[r²SCAN+rVV10] orthorhombic C4H12Cl4FeN [Pma2]: average N Bader charge = -1.06 e, average H Bader charge = 0.08 e, average Fe Bader charge = 1.53 e, average C Bader charge = 0.24 e, average Cl Bader charge = -0.60 e
[DFT (r2SCAN)] hexagonal SrPt3Au2 [P6/mmm]: average Sr Bader charge = 1.51 e, average Pt Bader charge = -0.34 e, average Au Bader charge = -0.25 e
[r²SCAN+rVV10 shifted to the HSE06 gap] monoclinic Mg3(TeO3)2Br2 [C2/m]: refractive index n (λ → ∞) = 1.88, optical permittivity ε_opt = 3.52, real refractive index (589 nm) = 1.92, long-wavelength birefringence = 0.115, birefringence at a wavelength of 589 nm = 0.141, Abbe value = 26
[DFT (r2SCAN)] cubic TiW7 [Im-3m]: 11 component of the elastic stiffness tensor in Voigt notation = 504 GPa, 12 component of the elastic stiffness tensor in Voigt notation = 190 GPa, 44 component of the elastic stiffness tensor in Voigt notation = 119 GPa
[r²SCAN+rVV10] Mg3MnTe4 [P-4m2]: electron effective mass in the ab plane = 1.4 m_e, c-axis electron effective mass = 41 m_e
[DFT (r2SCAN)] beta-AgCuPO4: compression modulus = 76 GPa
[r²SCAN+U] tavorite lithium cobalt fluorosulfate: V_zz at the Li nucleus = -0.126 ×10²¹ V/m², EFG asymmetry parameter η at the Li site = 0.72, absolute value of eQV_zz/h at the lithium nucleus = 0.121 MHz, highest Li NQR frequency = 0.066 MHz, V_zz at the S nucleus = -1.06 ×10²¹ V/m², EFG asymmetry parameter η at the S site = 0.19
[DFT (r2SCAN)] rhombohedral Ti3Co4Ga [R-3m]: spectral reflectance R(λ) at 450 nm = 55 %, spectral reflectance R(λ) at 550 nm = 55 %, spectral reflectance R(λ) at 633 nm = 55 %, spectral reflectance R(λ) at 650 nm = 55 %
[DFT (r2SCAN)] monoclinic Ca4Ni2Zn3 [C2/m]: heat of formation = -0.21 eV atom⁻¹
[r²SCAN+rVV10] Cs3KS4 [Immm]: occupation n_5p per Cs atom = 6.0, occupied Cs 5p band center relative to the valence band maximum = -8.50 eV, occupation n_3p per K atom = 6.0, occupied K 3p band center relative to the valence band maximum = -14.33 eV, occupation n_3p per S atom = 4.9, occupied S 3p band center relative to the valence band maximum = -2.09 eV
[DFT (r2SCAN)] monoclinic TiTa5C3 [C2/m]: mean ε2 over 800–2500 nm (interband only, no Drude term) = 25
[r²SCAN+U] rhombohedral Ba2NiTcO6 [R-3m]: heat of formation = -2.29 eV atom⁻¹